Simulation summary

1. HfVCl6 in P-31c: Boltzmann equation in r2SCAN+U+rVV10 coherence fraction κ_C/κ_L at 300 K (r2SCAN+U, BTE) 5.00 %, vdW-corrected r2SCAN+U average fractional phonon linewidth at 300 K 1.6 %